Computed values

We ran DFT-PBEsol on an isolated W adatom on a pseudomorphic Cu monolayer on Rh(111) (remark: the same calculation in r2SCAN+rVV10 missed its lab check on metal adatoms; the adatom is metastable, as it's lower once it enters or rearranges the surface; it's partly embedded in the top layer; the added element's arrangement is assumed) and found that its adatom binding energy relative to the free atom (negative = bound) is -5.955 eV.

We ran DFT-PBEsol on an Au adatom on Ta(100) (remark: the same calculation in r2SCAN+rVV10 missed its lab check on metal adatoms) and found that its adatom binding energy relative to the free atom (negative = bound) is -4.688 eV.

When an adsorbed Ni monomer on Cu(100) stretched biaxially by 1.5% is calculated with RPBE (remark: the same calculation in r2SCAN+rVV10 missed its lab check on metal adatoms), the adatom binding energy relative to the free atom (negative = bound) is -2.984 eV.

We ran DFT-PBEsol on one Ag adatom on the Au(111) surface biaxially compressed by 3% (remark: the same calculation in r2SCAN+rVV10 missed its lab check on metal adatoms) and found that its adatom binding energy relative to the free atom (negative = bound) is -2.362 eV.